Computed values

## Ti4N5H (I4)
r2SCAN meta-GGA results
net spin moment: 0.00 Bohr magnetons per atom

## gold(III) phosphate (P4/n)
r²SCAN+D4 results
net spin moment: 0.00 Bohr magnetons per atom

## Sc2TiO5 (P21/c)
r2SCAN meta-GGA results
net spin moment: 0.00 Bohr magnetons per atom

## Hf2ZrN (Cmmm)
r2SCAN meta-GGA results
net spin moment: 0.00 Bohr magnetons per atom

## PtTi15O32 (P1)
r2SCAN meta-GGA results
net spin moment: 0.00 Bohr magnetons per atom

## NiIrGa2 (P21)
r²SCAN+rVV10 results
net spin moment: 0.00 Bohr magnetons per atom

## Rb2B3C13 (P6/mmm)
r2SCAN meta-GGA results
net spin moment: 0.00 Bohr magnetons per atom

## Ru2AlSi (P4/mmm)
r2SCAN meta-GGA results
net spin moment: 0.00 Bohr magnetons per atom

## Nd5CdTe4 (I4/m)
r²SCAN+rVV10 results
remark: 4f moments left out
net spin moment: 0.00 Bohr magnetons per atom

## Er4Mg3Si2 (P2/m)
r2SCAN meta-GGA results
remark: 4f moments left out
net spin moment: 0.00 Bohr magnetons per atom

## LiPt3 (I4/mmm)
r2SCAN meta-GGA results
net spin moment: 0.00 Bohr magnetons per atom

## CaCu2SiSe4 (I-42m)
r²SCAN+rVV10 results
net spin moment: 0.00 Bohr magnetons per atom

## Ca3MgSnTe5 (R3m)
r²SCAN+rVV10 results
net spin moment: 0.00 Bohr magnetons per atom

## VCo2Cu (Fm-3m)
r2SCAN meta-GGA results
net spin moment: 0.00 Bohr magnetons per atom

## ZrTc2 (Fd-3m)
r2SCAN meta-GGA results
net spin moment: 0.00 Bohr magnetons per atom

## Cs6Ga4W3Mo3Te14 (Cm)
r²SCAN+rVV10 results
net spin moment: 0.00 Bohr magnetons per atom